Computed values

crystal  case  theory  result
TS1 for Si–N bond cleavage in Si(NHSiH₃)₂(OH)–NHSiH₃ (silicon nitride cluster model) by OH⁻ in water  3 further explicit waters, etchant at 1 mol/L, associative path; at this point: Si-O forms  ωB97M-V/SMD//B3LYP-D4  Si(central)–N(leaving) Wiberg index 0.76; net atomic charge of the silicon centre from intrinsic atomic orbitals 1.75 e; IAO charge on the leaving N -1.18 e; bond order (Wiberg) of the nascent Si–O bond 0.17
intermediate in the aqueous cleavage of the Si-N bond of Si(OH)3-NHSi(OH)3 (a cluster model of silicon nitride) by H3PO4  3 further explicit waters, etchant at 1 mol/L, associative path; at this point: adduct  ωB97M-V/SMD//B3LYP-D4  Si(central)–N(leaving) Wiberg index 0.39; net atomic charge of the silicon centre from intrinsic atomic orbitals 1.87 e; IAO charge on the leaving N -0.96 e
first transition state in the aqueous cleavage of the Si-N bond of Si(NH2)3-N(SiH3)2 (a cluster model of silicon nitride) by F⁻ with NH4⁺  3 further explicit waters, etchant at 1 mol/L, its parts already together, associative path; at this point: Si-O forms and H transfer  ωB97M-V/SMD//B3LYP-D4  Si(central)–N(leaving) Wiberg index 0.74; net atomic charge of the silicon centre from intrinsic atomic orbitals 1.73 e; IAO charge on the leaving N -1.33 e; bond order (Wiberg) of the nascent Si–O bond 0.12
fourth intermediate in the aqueous cleavage of the Si-N bond of Si(NH2)F2-NHSiH3 (a cluster model of silicon nitride) by acid hydrolysis with H3O⁺  3 further explicit waters, etchant at 1 mol/L, associative path; at this point: adduct  ωB97M-V/SMD//B3LYP-D4  Si(central)–N(leaving) Wiberg index 0.46; net atomic charge of the silicon centre from intrinsic atomic orbitals 1.90 e; IAO charge on the leaving N -0.93 e
first intermediate in the aqueous cleavage of the Si-N bond of Si(OH)3-NH2 (a cluster model of silicon nitride) by F⁻  4 further explicit waters, etchant at 1 mol/L, associative path; at this point: adduct  ωB97M-V/SMD//B3LYP-D4  Si(central)–N(leaving) Wiberg index 0.72; net atomic charge of the silicon centre from intrinsic atomic orbitals 1.86 e; IAO charge on the leaving N -1.01 e; Si-F Wiberg bond order (new bond) 0.42
fifth transition state in the aqueous cleavage of the Si-N bond of Si(NH2)3-NHSi(NH2)3 (a cluster model of silicon nitride) by HF with H3O⁺  3 further explicit waters, etchant at 1 mol/L, its parts already together, associative path; at this point: H transfer  ωB97M-V/SMD//B3LYP-D4  Si(central)–N(leaving) Wiberg index 0.62; net atomic charge of the silicon centre from intrinsic atomic orbitals 1.77 e; IAO charge on the leaving N -1.19 e
initial intermediate in the aqueous NH₃-mediated hydrolysis of the Si-N linkage in Si(NH₂)₂F-NHSiH₃ (a molecular model of silicon nitride)  3 further explicit waters, etchant at 1 mol/L, associative path; at this point: adduct  ωB97M-V/SMD//B3LYP-D4  Si(central)–N(leaving) Wiberg index 0.72; net atomic charge of the silicon centre from intrinsic atomic orbitals 1.78 e; IAO charge on the leaving N -1.18 e; Si-O Wiberg bond order (new bond) 0.54
first transition state in the aqueous cleavage of the Si-N bond of Si(NH2)2F-NHSiH3 (a cluster model of silicon nitride) by OH⁻ with N(CH3)4⁺  3 further explicit waters, etchant at 1 mol/L, its parts already together, associative path; at this point: Si-O forms and H transfer  ωB97M-V/SMD//B3LYP-D4  Si(central)–N(leaving) Wiberg index 0.75; net atomic charge of the silicon centre from intrinsic atomic orbitals 1.83 e; IAO charge on the leaving N -1.19 e; bond order (Wiberg) of the nascent Si–O bond 0.11
first transition state (TS1) for OH⁻ attack on Si(NH₂)₃-N(CH₃)SiH₃ (a cluster representing SiCN) leading to Si–N bond rupture in water  3 further explicit waters, etchant at 1 mol/L, associative path; at this point: Si-O forms  ωB97M-V/SMD//B3LYP-D4  Si(central)–N(leaving) Wiberg index 0.68; net atomic charge of the silicon centre from intrinsic atomic orbitals 1.70 e; IAO charge on the leaving N -1.01 e; bond order (Wiberg) of the nascent Si–O bond 0.17
Si(NH₂)(OH)₂-NHSiH₃ cluster model of silicon nitride at the third transition state of Si–N cleavage by H₃PO₄(aq)  3 further explicit waters, etchant at 1 mol/L, associative path; at this point: Si-N breaks  ωB97M-V/SMD//B3LYP-D4  Si(central)–N(leaving) Wiberg index 0.14; net atomic charge of the silicon centre from intrinsic atomic orbitals 1.90 e; IAO charge on the leaving N -1.00 e
fourth intermediate in the aqueous cleavage of the Si-N bond of Si(NH2)2(OH)-N(SiH3)2 (a cluster model of silicon nitride) by HF  3 further explicit waters, etchant at 1 mol/L, associative path; at this point: adduct  ωB97M-V/SMD//B3LYP-D4  Si(central)–N(leaving) Wiberg index 0.46; net atomic charge of the silicon centre from intrinsic atomic orbitals 1.80 e; IAO charge on the leaving N -1.13 e; Si-F Wiberg bond order (new bond) 0.50
third transition state in the aqueous cleavage of the Si-N bond of Si(NH2)3-NHSi(NH2)3 (a cluster model of silicon nitride) by F⁻  3 further explicit waters, etchant at 1 mol/L, associative path; at this point: Si-N breaks  ωB97M-V/SMD//B3LYP-D4  Si(central)–N(leaving) Wiberg index 0.11; net atomic charge of the silicon centre from intrinsic atomic orbitals 1.83 e; IAO charge on the leaving N -1.03 e
first intermediate in the aqueous cleavage of the Si-N bond of Si(NH2)2F-NHSiH3 (a cluster model of silicon nitride) by F⁻  3 further explicit waters, etchant at 1 mol/L, associative path; at this point: adduct  ωB97M-V/SMD//B3LYP-D4  Si(central)–N(leaving) Wiberg index 0.73; net atomic charge of the silicon centre from intrinsic atomic orbitals 1.79 e; IAO charge on the leaving N -1.19 e; Si-O Wiberg bond order (new bond) 0.47
fifth intermediate in the aqueous cleavage of the Si-N bond of Si(NH2)F2-NHSiH3 (a cluster model of silicon nitride) by water  3 further explicit waters, in pure water, associative path; at this point: adduct  ωB97M-V/SMD//B3LYP-D4  Si(central)–N(leaving) Wiberg index 0.44; net atomic charge of the silicon centre from intrinsic atomic orbitals 1.88 e; IAO charge on the leaving N -0.94 e
third activated complex formed as water breaks the Si–N bond of Si(NHSiH₃)(OH)₂-NHSiH₃ (a cluster mimicking silicon nitride) with the help of H₃PO₄ in an aqueous medium  3 further explicit waters, etchant at 1 mol/L, associative path; at this point: H transfer  ωB97M-V/SMD//B3LYP-D4  Si(central)–N(leaving) Wiberg index 0.37; net atomic charge of the silicon centre from intrinsic atomic orbitals 1.81 e; IAO charge on the leaving N -0.93 e
TS3 (Si–N bond cleavage, Si nitride model cluster Si(NH₂)F₂-N(SiH₃)₂, aqueous HF₂⁻ etchant)  3 further explicit waters, etchant at 1 mol/L, associative path; at this point: Si-O forms  ωB97M-V/SMD//B3LYP-D4  Si(central)–N(leaving) Wiberg index 0.70; net atomic charge of the silicon centre from intrinsic atomic orbitals 1.94 e; IAO charge on the leaving N -1.34 e; bond order (Wiberg) of the nascent Si–O bond 0.06
third transition state in the aqueous cleavage of the Si-N bond of SiF3-NHSiH3 (a cluster model of silicon nitride) by H3PO4 with H3O⁺  3 further explicit waters, etchant at 1 mol/L, its parts already together, associative path; at this point: Si-O forms and H transfer  ωB97M-V/SMD//B3LYP-D4  Si(central)–N(leaving) Wiberg index 0.49; net atomic charge of the silicon centre from intrinsic atomic orbitals 2.00 e; IAO charge on the leaving N -0.95 e; bond order (Wiberg) of the nascent Si–O bond 0.06
second transition state in the aqueous cleavage of the Si-N bond of Si(OSiH3)3-NHSiH3 (a cluster model of silicon oxynitride) by H3PO4  3 further explicit waters, etchant at 1 mol/L, associative path; at this point: Si-N breaks  ωB97M-V/SMD//B3LYP-D4  Si(central)–N(leaving) Wiberg index 0.16; net atomic charge of the silicon centre from intrinsic atomic orbitals 1.90 e; IAO charge on the leaving N -0.98 e
fourth transition state in the aqueous cleavage of the Si-N bond of Si(NH2)2F-NH2 (a cluster model of silicon nitride) by F⁻  3 further explicit waters, etchant at 1 mol/L, associative path; at this point: Si-N breaks  ωB97M-V/SMD//B3LYP-D4  Si(central)–N(leaving) Wiberg index 0.09; net atomic charge of the silicon centre from intrinsic atomic orbitals 1.85 e; IAO charge on the leaving N -0.84 e
first intermediate in the wet etching of silicon nitride by OH⁻(aq), modeled as Si-N bond breaking in the SiF₃-NHSiH₃ cluster  3 further explicit waters, etchant at 1 mol/L, associative path; at this point: adduct  ωB97M-V/SMD//B3LYP-D4  Si(central)–N(leaving) Wiberg index 0.73; net atomic charge of the silicon centre from intrinsic atomic orbitals 1.95 e; IAO charge on the leaving N -1.19 e; Si-O Wiberg bond order (new bond) 0.69
TS3 (Si–N bond cleavage, Si nitride model cluster Si(NH₂)₂F-NHSiH₃, aqueous OH⁻ etchant)  3 further explicit waters, etchant at 1 mol/L, associative path; at this point: Si-N breaks and H transfer  ωB97M-V/SMD//B3LYP-D4  Si(central)–N(leaving) Wiberg index 0.22; net atomic charge of the silicon centre from intrinsic atomic orbitals 1.82 e; IAO charge on the leaving N -0.98 e
the third transition state in the aqueous cleavage of the Si-N bond of Si(SiH3)(NH2)2-NHSiH3 (a cluster model of silicon-rich nitride) by HF with H3O⁺  3 further explicit waters, etchant at 1 mol/L, its parts already together, associative path; at this point: H transfer  ωB97M-V/SMD//B3LYP-D4  Si(central)–N(leaving) Wiberg index 0.62; net atomic charge of the silicon centre from intrinsic atomic orbitals 1.45 e; IAO charge on the leaving N -1.16 e
first transition state in the aqueous cleavage of the Si-N bond of Si(CH2SiH3)(OH)2-NHSiH3 (a cluster model of SiCN) by acid hydrolysis with H3O⁺  3 further explicit waters, etchant at 1 mol/L, associative path; at this point: Si-O forms  ωB97M-V/SMD//B3LYP-D4  Si(central)–N(leaving) Wiberg index 0.51; net atomic charge of the silicon centre from intrinsic atomic orbitals 1.77 e; IAO charge on the leaving N -0.93 e; bond order (Wiberg) of the nascent Si–O bond 0.19
second transition state in the aqueous cleavage of the Si-N bond of Si(NH2)3-NHSiF3 (a cluster model of silicon nitride) by HF with H3O⁺  3 further explicit waters, etchant at 1 mol/L, its parts already together, associative path; at this point: 2 H transfers  ωB97M-V/SMD//B3LYP-D4  Si(central)–N(leaving) Wiberg index 0.74; net atomic charge of the silicon centre from intrinsic atomic orbitals 1.76 e; IAO charge on the leaving N -1.20 e
second intermediate in the aqueous cleavage of the Si-N bond of Si(OSi(OH)3)(OH)2-NHSiH3 (a cluster model of nitride with silica on it) by OH⁻  3 further explicit waters, etchant at 1 mol/L, associative path; at this point: adduct  ωB97M-V/SMD//B3LYP-D4  Si(central)–N(leaving) Wiberg index 0.33; net atomic charge of the silicon centre from intrinsic atomic orbitals 1.86 e; IAO charge on the leaving N -0.94 e
sixth intermediate in the aqueous cleavage of the Si-N bond of Si(NH2)3-N(CH3)SiH3 (a cluster model of SiCN) by water (helped by H3PO4)  3 further explicit waters, etchant at 1 mol/L, associative path; at this point: adduct  ωB97M-V/SMD//B3LYP-D4  Si(central)–N(leaving) Wiberg index 0.80; net atomic charge of the silicon centre from intrinsic atomic orbitals 1.76 e; IAO charge on the leaving N -1.01 e; Si-O Wiberg bond order (new bond) 0.78
third transition state in the aqueous cleavage of the Si-N bond of Si(OH)3-N(SiH3)2 (a cluster model of silicon nitride) by HF with acetic acid  3 further explicit waters, etchant at 1 mol/L, its parts already together, associative path; at this point: Si-N breaks  ωB97M-V/SMD//B3LYP-D4  Si(central)–N(leaving) Wiberg index 0.20; net atomic charge of the silicon centre from intrinsic atomic orbitals 1.94 e; IAO charge on the leaving N -1.14 e
the first transition state in the aqueous cleavage of the Si-N bond of Si(NHSiH3)F2-NHSiH3 (a cluster model of silicon nitride) by H3PO4  3 further explicit waters, etchant at 1 mol/L, associative path; at this point: Si-O forms  ωB97M-V/SMD//B3LYP-D4  Si(central)–N(leaving) Wiberg index 0.83; net atomic charge of the silicon centre from intrinsic atomic orbitals 1.91 e; IAO charge on the leaving N -1.19 e; bond order (Wiberg) of the nascent Si–O bond 0.17
Si(NHSiH₃)₂(NH₂)-NHSiH₃ cluster model of silicon nitride at the third transition state of Si–N cleavage by HF(aq)  3 further explicit waters, etchant at 1 mol/L, associative path; at this point: Si-N breaks  ωB97M-V/SMD//B3LYP-D4  Si(central)–N(leaving) Wiberg index 0.17; net atomic charge of the silicon centre from intrinsic atomic orbitals 1.80 e; IAO charge on the leaving N -0.98 e
first transition state in the aqueous cleavage of the Si-N bond of Si(OSi(OH)3)(OH)2-NHSiH3 (a cluster model of nitride with silica on it) by acid hydrolysis with H3O⁺  3 further explicit waters, etchant at 1 mol/L, associative path; at this point: Si-O forms  ωB97M-V/SMD//B3LYP-D4  Si(central)–N(leaving) Wiberg index 0.51; net atomic charge of the silicon centre from intrinsic atomic orbitals 1.89 e; IAO charge on the leaving N -0.95 e; bond order (Wiberg) of the nascent Si–O bond 0.21
fourth intermediate in the aqueous cleavage of the Si-N bond of Si(NH2)3-NHSi(CH3)3 (a cluster model of SiCN) by HF with H3O⁺  3 further explicit waters, etchant at 1 mol/L, its parts already together, associative path; at this point: adduct  ωB97M-V/SMD//B3LYP-D4  Si(central)–N(leaving) Wiberg index 0.49; net atomic charge of the silicon centre from intrinsic atomic orbitals 1.78 e; IAO charge on the leaving N -0.92 e
fourth transition state in the aqueous cleavage of the Si-N bond of Si(NHSiH3)2F-NHSiH3 (a cluster model of silicon nitride) by HF with H3PO4  3 further explicit waters, etchant at 1 mol/L, its parts already together, associative path; at this point: 2 H transfers  ωB97M-V/SMD//B3LYP-D4  Si(central)–N(leaving) Wiberg index 0.47; net atomic charge of the silicon centre from intrinsic atomic orbitals 1.80 e; IAO charge on the leaving N -0.93 e